First-principles data

When the beta-Nb<sub>2</sub>N(10-10) surface (film 9.1 angstroms in thickness) is calculated with PET-OMAD-S (machine-learned potential), the surface energy σ is 2.60 J m-2.
When the SnSSe(110) surface in I4<sub>1</sub>md (film 5.3 angstroms in thickness) is calculated with r²SCAN (remark: doubtful: it includes the strain energy of another functional's geometry), the surface energy σ is 0.32 J m-2.
When the (11-20) surface of Sc2CSe in R-3m (3.5 Å film) is calculated with GGA-PBEsol (remark: doubtful: it includes the strain energy of another functional's geometry), the surface energy σ is 1.21 J m-2.
When the delafossite AgAlO<sub>2</sub>(11-20) surface in R-3m (film 4.3 angstroms in thickness) is calculated with DFT-LDA (remark: doubtful: it includes the strain energy of another functional's geometry), the surface energy σ is 1.70 J m-2.
When the (11-20) surface of SnSi3C4 in R3m (8.1 Å film) is calculated with GGA-PBE, the surface energy σ is 2.10 J m-2.
When the TaVC<sub>2</sub>(110) surface in P4/mmm (film 4.4 angstroms in thickness) is calculated with PET-OMAD-S (machine-learned potential), the surface energy σ is 1.62 J m-2.
We ran RPBE on the Ga<sub>3</sub>P<sub>2</sub>As(010) surface in Imm2 (film 11.8 angstroms in thickness) (remark: doubtful: it includes the strain energy of another functional's geometry) and found that its surface energy σ is 0.62 J m-2.
We ran CHGNet 0.3.0 (machine-learned potential) on the PbAl<sub>2</sub>HfO<sub>6</sub>(11-20) surface in P-3m1 (film 3.5 angstroms in thickness) and found that its surface energy σ is 0.26 J m-2.
When the (100) surface of TaNbN in P4/nmm (7.8 Å film) is calculated with DFT-LDA (remark: doubtful: it includes the strain energy of another functional's geometry), the surface energy σ is 2.81 J m-2.
We ran GGA-PBEsol on the HfSnO<sub>4</sub>(010) surface in P2<sub>1</sub>/m (film 3.4 angstroms in thickness) and found that its surface energy σ is 1.03 J m-2.
We ran r²SCAN on the zincblende GaN(110) surface (film 6.4 angstroms in thickness) and found that its surface energy σ is 2.00 J m-2.
When the MoGeO<sub>4</sub>(010) surface in Cmmm (film 10.1 angstroms in thickness) is calculated with r²SCAN (remark: not the ground state; doubtful: it includes the strain energy of another functional's geometry), the surface energy σ is 1.02 J m-2.
When the GaAl<sub>2</sub>Bi<sub>3</sub>(010) surface in Imm2 (film 20.2 angstroms in thickness) is calculated with rev-vdW-DF2 (remark: doubtful: it includes the strain energy of another functional's geometry), the surface energy σ is 0.53 J m-2.
We ran PET-MAD-S 1.6+D3(BJ) (machine-learned potential) on the zincblende InN(110) surface (film 3.5 angstroms in thickness) and found that its surface energy σ is 1.43 J m-2.
When the NiCu<sub>5</sub>(010) surface in C2/m (film 3.6 angstroms in thickness) is calculated with EAM (force field), the surface energy σ is 1.64 J m-2.
When the Heusler MnAu<sub>2</sub>Al(110) surface (film 6.8 angstroms in thickness) is calculated with GGA-PBE, the surface energy σ is 0.97 J m-2.
Experiment gives KCl (Fm-3m) a surface energy of 0.11 J/m² (298 K). When the B2 KCl(110) surface (film 16.3 angstroms in thickness) is calculated with r²SCAN (remark: doubtful: it includes the strain energy of another functional's geometry), the surface energy σ is 0.24 J m-2.
When the ordered Hg<sub>0.5</sub>Zn<sub>0.5</sub>Te(11-20) surface in R3m (film 9.1 angstroms in thickness) is calculated with PET-MAD-S 1.6 (machine-learned potential), the surface energy σ is 0.23 J m-2.
We ran PET-OMAD-S (machine-learned potential) on the (11-20) surface of Ga3AlP3As in R3m (5.8 Å film) and found that its surface energy σ is 0.87 J m-2.
We ran GGA-PBE on the (0001) surface of Nb3Te4 in P63/m (7.3 Å film) and found that its surface energy σ is 0.78 J m-2.
We ran GGA-PBEsol on the MgCu<sub>3</sub>(11-20) surface in R-3m (film 6.8 angstroms in thickness) and found that its surface energy σ is 1.11 J m-2.
When the B2 HfRu(110) surface in Pm-3m (film 6.8 angstroms in thickness) is calculated with DFT-LDA (remark: doubtful: it includes the strain energy of another functional's geometry), the surface energy σ is 2.69 J m-2.
When the (110) surface of NiSi2 in Fm-3m (3.8 Å film) is calculated with DFT-LDA (remark: doubtful: it includes the strain energy of another functional's geometry), the surface energy σ is 1.66 J m-2.
We ran BLYP on the (010) surface of FeNiB2 in Pmn21 (10.2 Å film) and found that its surface energy σ is 1.80 J m-2.
When the MnCo(110) surface in Pm-3m (film 6.0 angstroms in thickness) is calculated with optB86b-vdW (remark: doubtful: it includes the strain energy of another functional's geometry), the surface energy σ is 2.82 J m-2.
When the IrCoNiSi<sub>6</sub>(100) surface in Imm2 (film 5.7 angstroms in thickness) is calculated with CHGNet 0.3.0 (machine-learned potential), the surface energy σ is 0.88 J m-2.
We ran GGA-PBEsol on the (100) surface of MgTe3 in P-421m (3.9 Å film) and found that its surface energy σ is 0.30 J m-2.
When the RhCuAl<sub>4</sub>(100) surface in I422 (film 9.0 angstroms in thickness) is calculated with GGA-PBEsol, the surface energy σ is 1.70 J m-2.
We ran GGA-PBEsol on the (11-20) surface of GaAlNAs in P3m1 (7.0 Å film) and found that its surface energy σ is 0.11 J m-2.
We ran GGA-PBE on the CuPt-ordered InP<sub>0.5</sub>As<sub>0.5</sub>(11-20) surface (film 4.2 angstroms in thickness) (remark: doubtful: it includes the strain energy of another functional's geometry) and found that its surface energy σ is 0.40 J m-2.
We ran rVV10 on the CrWB<sub>2</sub>(010) surface in Amm2 (film 4.5 angstroms in thickness) (remark: doubtful: it includes the strain energy of another functional's geometry) and found that its surface energy σ is 4.06 J m-2.
When the (100) surface of Th2S3-type Ti2O3 in Pnma (11.7 Å film) is calculated with LDA+U (remark: doubtful: it includes the strain energy of another functional's geometry), the surface energy σ is 2.15 J m-2.